Computed values

The Vac_{W}× defect (site 1 of 3) in N₂VW (P3m1) (relative to the pure elements, supercell of 48 atoms) was studied in mBEEF (remark: doubtful: it includes the strain energy of another functional's geometry), where its formation energy equals 0.74 eV.
The (110) facet of SSb₄Sc₅ (I4/mmm) (d_slab = 11.4 Å) was studied in HSE06 hybrid DFT, where its work function equals 3.92 eV.
Within HSE06 hybrid DFT, the (11-20) facet of Cd₄Se₅Zn (R3m) (d_slab = 8.5 Å) is found to have an ionization energy of 6.29 eV.
Within TASK, a vanadium substitutional on molybdenum (14-fold site) in Mo₃Ta₂ (I4/mmm) (site fraction 1/15) is found to have a density of states within about 0.4 eV of the Fermi level of 0.586 states/eV per atom.
S substituting for Te in Sn3Te (P4/mmm) (1 in 8) was studied in r2SCAN meta-GGA, where its substitution energy equals -0.34 eV.
Within HISS, the (100) facet of BaPtSi₃ (I4mm) (d_slab = 11.0 Å) (remark: doubtful: it includes the strain energy of another functional's geometry) is found to have a surface energy of 0.90 J/m2.
Within MACE-MPA-0 (machine-learned potential), the Alᵢ× defect in Al₂O₆Zn₃ (R3m) (relative to the pure elements, supercell of 44 atoms) is found to have a formation energy of 2.89 eV.
The Clᵢ× defect in Cl₆KNa₂Sb (R3) (relative to the pure elements, supercell of 30 atoms) was studied in DFT-LDA (remark: doubtful: it includes the strain energy of another functional's geometry), where its formation energy equals -0.22 eV.
Within HSE06 hybrid DFT, ZrCoSi (P21/m) is found to have a density of states within about 0.4 eV of the Fermi level of 0.467 states/eV per atom.
Ge substituting for Ag in alpha′-Ag3In (Pm-3m) (1 in 24) was studied in r2SCAN meta-GGA (remark: doubtful), where its substitution energy equals 0.69 eV.
A neutral Sc vacancy in MgSc2In (Pmmm) (32-atom cell) was studied in DFT (PBEsol), where its density of states within about 0.4 eV of the Fermi level equals 0.980 states/eV per atom.
Within BLYP, the As_{In}× defect (site 2 of 4) in AsIn₂P (Cm) (relative to the pure elements, supercell of 32 atoms) (remark: doubtful: it includes the strain energy of another functional's geometry) is found to have a formation energy of 1.64 eV.
Within DFT (PBEsol), the (11-20) facet of AlC₂Nb₄Si (P-6m2) (d_slab = 7.8 Å) is found to have a surface energy of 2.79 J/m2.
The V_{Sr}× defect in GaPd₂Sr (P6₃/mmc) (relative to the pure elements, supercell of 32 atoms) was studied in DFT (PBEsol) (remark: doubtful), where its formation energy equals 3.36 eV.
Within HSE06 hybrid DFT, the (110) surface of V3W5 (P4/mmm) (4.4 Å film) is found to have a density of states within about 0.2 eV of the Fermi level of 0.990 states/eV per atom.
The Al_{Pt} defect in PtTe₄Ti (P-3m1) (site fraction 1/4) was studied in HSE06+D3(BJ), where its substitution energy equals 0.34 eV.
The V_{Hf}× defect (12-fold site) in Hf₂OZr₂ (P4/mmm) (relative to the pure elements, supercell of 40 atoms) was studied in rev-vdW-DF2 (remark: doubtful: it includes the strain energy of another functional's geometry), where its formation energy equals 2.95 eV.
Au₄CsK₃ (Im-3m) was studied in r2SCAN meta-GGA, where its formation energy equals -0.30 eV/atom.
The Vac_{Nb}× defect in N₅Nb₂Ta₂V (P-6m2) (periodic cell with 40 atoms) was studied in HSE06 hybrid DFT, where its density of states within about 0.4 eV of the Fermi level equals 0.138 states/eV per atom.
The Znᵢ× defect in RhSnZn (F-43m) (periodic cell with 24 atoms) was studied in r2SCAN meta-GGA, where its largest shift of a host atom equals 0.143 Å.
Within DFT (PBEsol), CMg₂Ni₄ (I4₁/amd) is found to have a formation energy of -0.18 eV/atom.
Cu₂NiSn₄ (R-3m) was studied in PET-OMat-S (machine-learned potential), where its bulk modulus equals 79 GPa.
Within HSE06 hybrid DFT, the V_{Ca}× defect in Bi₆CaSr (P4/mmm) (periodic cell with 32 atoms) (remark: doubtful) is found to have a density of states within about 0.4 eV of the Fermi level of 0.464 states/eV per atom.
Within optB88-vdW, As₃Nb₄P₃Ta₂ (Cm) is found to have a density of states within about 0.4 eV of the Fermi level of 0.273 states/eV per atom.
Within HSE06 hybrid DFT, the Nb_{Si} defect in orthorhombic N₂SiZn (Pna2₁) (site fraction 1/8) is found to have a substitution energy of 2.74 eV.
Within BEEF-vdW, the (110) facet of Bi₂GaIn (I-42d) (d_slab = 4.6 Å) (remark: doubtful: it includes the strain energy of another functional's geometry) is found to have a surface energy of 0.24 J/m2.
Within PBEsol+SOC, the (10-10) facet of IrNi (R-3m) (d_slab = 5.3 Å) (remark: doubtful: it includes the strain energy of another functional's geometry) is found to have a surface energy of 2.85 J/m2.
Within HSE06 hybrid DFT, a (10-11) film of AgCu2Sn4 (about 7 Å thick (on the ordered crystal's own axes)) is found to have a work function of 4.21 eV.
Within DFT (PBEsol), the (11-20) facet of CdPb₂STe₂ (P-3m1) (d_slab = 4.3 Å) is found to have a surface energy of 0.20 J/m2.
The (110) facet of InPtZr (F-43m) (d_slab = 9.0 Å) was studied in SG4, where its density of states within about 0.2 eV of the Fermi level equals 1.144 states/eV per atom.
The (10-10) surface of Mg4Rh2Ag3 (P-3m1) (7.7 Å film) was studied in r2SCAN+rVV10 (remark: doubtful: it includes the strain energy of another functional's geometry), where its surface energy equals 1.67 J/m2.
AsB₂Ga₄N₄P (Cm) was studied in HSE06 hybrid DFT (remark: doubtful), where its hole mass (harmonic mean over directions) equals 0.326 m_e.